With AM05, we obtain for NbMoNi4Al2 (space group P4/mmm) a V/N of 12.7 A^3/atom. Calculations on Si3P4 (space group P63/m) (at 1.5 GPa) with PBE+D3(BJ) yield a V/N of 21.0 A^3/atom.